{"compound": "InGaZnO4 with an amorphous structure", "system": "Zn atom (bonded to 4 O; 3.99 Å from the defect) at interstitial H (charge +1; as a hydroxyl; nearest metals Ga at 2.5 Å, In at 2.6 Å, In at 2.7 Å, In at 2.9 Å and Ga at 2.9 Å)", "method": "HSE06 on r²SCAN geometries", "remark": "such values missed their lab check; a learned potential made the glass; includes a lasting rearrangement of the glass", "electric quadrupole interaction constant C_Q(⁶⁷Zn) [MHz]": 13.8}
{"compound": "amorphous In-Ga-Zn oxide (In:Ga:Zn = 1:1:4)", "system": "Zn atom (bonded to 4 O at 1.91 to 2.13 Å), defect-free, quenched sample 4", "method": "LAK on r²SCAN geometries", "remark": "such values missed their lab check; a learned potential made the glass", "electric quadrupole interaction constant C_Q(⁶⁷Zn) [MHz]": 23.7}